Simulation summary

Q: What does rev-vdW-DF2//r²SCAN+rVV10 give for the etch step (*O)TiF3 + HF(g) → *OH + TiF4(g) (HF breaking the last Ti-O back bond; once the site has reacted with 2 HF; Ti in place of the reacting Si atom; the site also has a dative bond to *OH) on (101)-oriented α-cristobalite SiO2 with 4.9 single surface silanol groups per square nanometer (1.63 nm² surface cell) (remark: not checked against measurements; a better way to the gas may need less)?
A: The desorption energy E_des of the volatile product is 0.42 eV.

Task: estimate the r²SCAN result for the Cl-for-O substitution in amorphous In-Ga oxide with 1 In to every 2 Ga (site average) (remark: a learned potential made the glass; not checked against measurements).
Answer: reaction energy ΔE for V_O (charge 0) + ½Cl2 → filled site (charge +1) with E_F at the conduction band minimum (negative if favourable) -1.97 eV and reaction energy ΔE for V_O (charge +2) + ½Cl2 → filled site (charge +1) with E_F at the conduction band minimum (negative if favourable) -1.72 eV

Q: What does r²SCAN ΔSCF on r²SCAN+rVV10 geometries give for an S atom (in FS; bonded to F, and to 3 W of the surface) of reacted SF6 (split into FS (on W) and 5 × F (on W)) on clean (110) surface of tungsten (coverage 0.88 × 10¹⁴ cm⁻²) (remark: its lab check passed, but had no case like this; other products may be lower)?
A: The S 2p3/2 binding energy (referenced to the Fermi level, calibrated to one measured line) is 162.71 eV.

Task: estimate the transition-state theory on r²SCAN+rVV10 result for RuO4 adsorbed on a full inhibitor layer of C6H6 (bound by C6H6 → C6H6*; 2.5 per nm²) on bare Ru(0001) (1.57 nm² cell, gas at 10 Pa) (remark: not checked against measurements; with estimated vibrations).
Answer: log10(θ) at adsorption-desorption equilibrium for the intact molecule, 250 °C, reactions ignored 0.0

Q: What does rev-vdW-DF2 give for the reaction Rh(CH2CHCH2)* + O* → Rh(CH2CHCH)* + OH* on Rh(111)?
A: The carbon-hydrogen distance in the activated complex (bond being broken) is 1.38 Å, the TS H···O distance (bond formation) is 1.26 Å, the imaginary frequency of the transition state (magnitude, rigid slab) is 1500 cm⁻¹, the net Bader charge on the adsorbate in the activated complex is -0.57 e and the zero-point energy correction to the forward activation energy is -0.18 eV.

Q: What does PBE0-D3(BJ)//ωB97X-D3(BJ) give for the gas-phase reaction Si(CH3)3(OCH3) + SiF(OH)(OSiH3)2 → Si(CH3)3(OSiF(OSiH3)2) + CH3OH (second reactant: a molecular model of a silanol beside a fluoride; surface modeled: silica) (remark: not checked against measurements)?
A: The ΔH of reaction at 298 K is -27.3 kJ mol⁻¹.

Q: What does LAK on r²SCAN geometries give for an O atom (of a hydroxyl; neighbours Zn at 2.05 Å (which has 4 O), In at 2.10 Å (6 O), In at 2.54 Å (6 O); H at 0.971 Å; 0.97 Å from the defect) at interstitial H (charge +1; as a hydroxyl; nearest metals Zn at 2.2 Å, Zn at 2.5 Å, In at 2.6 Å, In at 2.7 Å and Ga at 2.9 Å) in amorphous InGaZnO_x (In/Ga/Zn molar ratio 5/1/6) (remark: such values missed their lab check; a learned potential made the glass)?
A: The ¹⁷O NMR quadrupolar coupling parameter C_Q is -6.61 MHz and the electric field gradient asymmetry parameter is 0.28.

Task: estimate the harmonic transition-state theory on RPBE//rev-vdW-DF2 result for the reaction Mo(CH2CHCH2)Cp(CO)2* → Mo(CH2CHCH)Cp(CO)2* + H* on Mo(110) precovered with 2.9 CH2CHCH2 per nm² (surface cell area 1.75 nm²) (remark: the layer rearranges into a higher form than its reference, and a lower one may exist; an adsorbed state may be short-lived; the search may have missed a lower arrangement of the layer; only an estimate, as no saddle converged; may be too fast, as any rise to the separated fragments isn't counted; the reactant is unbound in this method, so this means little).
Answer: log10 k_fwd (s⁻¹) at 200 °C 10.8, log10 k_fwd (s⁻¹) at 300 °C 11.2 and log10 k_fwd (s⁻¹) at 400 °C 11.5

Task: estimate the r²SCAN result for an O atom (bonded to 1 In and 2 Zn; 2.65 Å from the defect) at interstitial H (charge -1; as a hydroxyl; nearest metals Zn at 2.4 Å, Zn at 2.5 Å, In at 2.7 Å, In at 2.7 Å and In at 3.5 Å) in amorphous In-Zn oxide (In:Zn = 5:1) (remark: such values missed their lab check; a learned potential made the glass; it may ionize in a larger cell; metals trap two of the electrons, and in HSE06 such forms are almost never as stable as charge +1; includes a lasting rearrangement of the glass).
Answer: ¹⁷O NMR quadrupolar coupling parameter C_Q 4.73 MHz and electric field gradient asymmetry parameter 0.73

Q: What does rev-vdW-DF2 on r²SCAN+rVV10 geometries give for one H2 molecule in a-Si:H (10% H, H12Si108 cell) (at the minimum-energy site of one simulation cell, centre 2.51 Å from the closest atom of the guest-free glass, closest contact H···H = 2.24 Å) (remark: not checked against measurements; a learned potential made the glass; bonds of the glass change)?
A: The energy of solution from the gas phase (negative if energetically favourable) is 0.15 eV.

Task: estimate the HSE06 on r²SCAN geometries result for an O atom (bonded to 3 Ga; 2.65 Å from the defect) at an O vacancy holding two H (charge +2; as one H on metal and a hydroxyl; the missing O was bonded to 3 Ga; nearest metals Ga at 1.8 Å, Ga at 1.8 Å, Ga at 2.6 Å, Ga at 3.1 Å and Ga at 3.5 Å) in amorphous Ga2O3 (remark: such values missed their lab check; a learned potential made the glass).
Answer: ¹⁷O NMR quadrupolar coupling parameter C_Q 5.95 MHz

Task: estimate the r²SCAN result for a Ti interstitial (Ti_i) in TiSi (titanium monosilicide) [Pnma] (with one Si atom displaced off-site) (remark: it's magnetic in only some functionals).
Answer: ΔV_rel, 192-site supercell 25.4 Å^3, separation between the defect atom and its nearest Si neighbour 2.35 Å, Bader net charge of the titanium atom forming the defect 0.80 e and m_loc(Ti defect), sign relative to the total moment of the cell 0.46 μ_B

Task: estimate the ωB97M-V/SMD//B3LYP-D4 result for the second transition state in the aqueous oxidation of the Si-Ge bond of SiH(GeH3)F-GeH3 (a cluster model of SiGe) by peracetic acid (3 further explicit waters, etchant at 1 mol/L, multistep oxidation; at this point: Ge-O forms, Si-Ge breaks, O-O breaks and 2 H transfers).
Answer: Si-Ge WBO (bond to leaving group) 0.72, IAO atomic charge at the Si centre 0.95 e and q_IAO(leaving Ge) 0.20 e

Q: What does ωB97M-V//ωB97X-D3(BJ) give for the gas-phase dissociation HfCl2(NMe2)⁻ → HfCl2 + NMe2⁻ (remark: not checked against measurements)?
A: The dissociation energy D_0 is 4.32 eV.

Task: estimate the r²SCAN+rVV10 on rescaled r²SCAN geometries result for the H–vacancy complex in Ti (titanium) [P63/mmc] (H in 5-fold Ti coordination).
Answer: interstitial H–vacancy binding energy without zero-point correction (positive = attractive) 0.28 eV and H–vacancy binding energy (relative to interstitial H, positive for attraction, with r2SCAN ZPE correction) 0.27 eV

Q: What does DFT-LDA give for t-phase HfO2 (space group P42/nmc) with 6.25 cation% La and 6.25 cation% Nb (stress-free, Hf28La2Nb2O64 SQS supercell, one configuration) (remark: not checked against measurements)?
A: The tr(ε_∞)/3 is 5.30.

Task: estimate the HSE result for S-site Ti in free-standing 2H-WS2 single layer.
Answer: stable charge state at midgap Fermi level 0.00 e, maximum stable defect charge q_max 1 e and stable charge state, min. -1 e

Q: What does RPBE give for Cu_2 cluster on the clean TaC(100) surface (most favorable adsorption geometry found, cluster unreacted with the surface) (remark: the same calculation in r2SCAN+rVV10 missed its lab check)?
A: The energy gain per atom on clustering of isolated adatoms (positive if clustering is favourable) is 0.43 eV, the detachment energy of one atom to an isolated adatom is 0.87 eV, the E_f/atom, referenced to the bulk metal is 0.85 eV and the E_b/n relative to isolated gas-phase atoms (positive = bound) is 2.19 eV.

Q: What does transition-state theory on r²SCAN+rVV10 (no better than guessing on published processes) give for the initial uptake of tricarbonyl(trimethylenemethane)ruthenium with no inhibitor on bare NiSi(010), in the setting Pnma, whose b is the shortest axis versus amorphous SiO2 with 4.1 OH per nm² (p_precursor = 10 Pa) (remark: this method missed its lab check on sticking probabilities; first steps on ideal surfaces, not a film's selectivity; one patch of a glass that a learned potential made; the reference surface relaxed to a lower form; the slab has a lower form; this approach missed its lab check on selectivity; uptake on NiSi(010) may be too high)?
A: The log₁₀ of the uptake selectivity ratio, NiSi(010) over SiO2, at 150 °C is 7.6.

Task: estimate the LAK on r²SCAN geometries result for an In atom (bonded to 5 O; 3.17 Å from the defect) at an O vacancy (charge +2; the missing O was bonded to 3 In and 1 Zn; nearest metals Zn at 1.9 Å, In at 2.3 Å, In at 2.6 Å, In at 2.7 Å and In at 3.2 Å) in amorphous In-Zn oxide (In:Zn = 2:1) (remark: such values missed their lab check, which had only other elements; a learned potential made the glass).
Answer: C_Q (e²qQ/h) of ¹¹⁵In -231 MHz

Task: estimate the r²SCAN on r²SCAN+rVV10 geometries result for a C atom (bonded to 2 C and O, and to Si of the surface) of intact adsorbed acetylacetone (enol) on clean C54-TiSi2(001) (coverage 0.64 × 10¹⁴ cm⁻²) (remark: the thin slab distorts; the surface is metastable, as it has a lower form).
Answer: Bader charge on C in the ground state -0.16 e, final-state partial charge on C from Bader analysis, including the charge of the core hole -0.82 e and Bader electron gain ΔN of the adsorbate in response to core ionization (overestimates the transferred charge) 0.53

Q: What does HSE give for a H substitutional on O (HO) in wurtzite beryllia (net charge +1 e)?
A: The minimum principal value of the onsite force-constant tensor Φ_ii of the hydrogen atom is 3.9 eV/Å², the middle eigenvalue of the on-site force-constant matrix of H is 4.5 eV/Å² and the largest eigenvalue of the on-site force-constant matrix of H is 4.5 eV/Å².

Q: What does a collision-limit estimate on ωB97M(2)//PBE0-D3(BJ) give for the gas-phase reaction Cr(CO)5(thf) → Cr(CO)4(thf) + CO (thf: tetrahydrofuran) (remark: not checked against measurements)?
A: The upper limit of log10 k∞ (k∞ in s⁻¹) at 200 °C is 2.9, the upper limit of log10 k∞ (k∞ in s⁻¹) at 300 °C is 5.6 and the upper limit of log10 k∞ (k∞ in s⁻¹) at 400 °C is 7.4.

Q: What does r²SCAN give for a Ru substitutional on Ga (RuGa) in GaAl7N8 [Cm] (atomically ordered alloy) (remark: this charge state isn't settled)?
A: The Bader charge of the Ru atom in charge state -1 is 0.80 e.